Calculated properties

Task: estimate the r2SCAN+rVV10 result for HfReSe2Te2 in P-6m2.
Answer: formation energy -0.4 eV per atom

Task: estimate the SevenNet-l3i5 (machine-learned potential) result for CaCu3B2 in P6/mmm.
Answer: formation energy 0.0 eV per atom

Task: estimate the PBEsol result for MgAu2ZnIn in P3m1.
Answer: formation energy -0.3 eV per atom

Task: estimate the PBEsol result for Zn3Ga3SbAs2S3 in Cm.
Answer: formation energy -0.5 eV per atom

Q: What does MACE-MPA-0 (machine-learned potential) give for BaSrS2O8 in P-3m1?
A: The formation energy is -2.4 eV per atom.

As measured, AuZn (Pm-3m) has a formation enthalpy of -46.1 kJ/mol (298 K).
Q: What does WC give for AuZn in I41/amd?
A: The formation energy is -0.2 eV per atom.

Q: What does PET-MAD-S 1.6+D3(BJ) (machine-learned potential) give for AgCuGa2Se4 in I-42m?
A: The formation energy is -0.5 eV per atom.

Task: estimate the rev-vdW-DF2 result for HgZn4Se2Te3 in R3m (remark: doubtful: it includes the strain energy of another functional's geometry).
Answer: formation energy -0.4 eV per atom